DFT results

ZnSe (R3m), (11-20) surface, 6.0 Å film by DFT-HSE06 -> E$_{vac}$ − E$_{VBM}$ 6.41 eV; vs measured: ZnSe (F-43m): ionisation energy 6.82 eV (vacuum-cleaved surface)
PbSnSSe (Cm) by vdW-DF2 -> calculated VBM–CBM gap 0.28 eV
Ca3La5Se8 (R-3m), neutral Se vacancy (next to 3 Ca and 3 La), 32-atom cell, from the pure elements by PBEsol+D3(BJ) (remark: doubtful: it includes the strain energy of another functional's geometry) -> E$_f$ 4.96 eV
Ti$_2$Pt$_2$S$_5$O$_3$ (Cm, #8) by SevenNet-0 (machine-learned potential) (remark: doubtful: the cell and its end members may not have kept one structure) -> enthalpy of mixing ΔH$_{mix}$ from the I41md end members TiPtO$_4$ and TiPtS$_4$ 23.35 meV atom⁻¹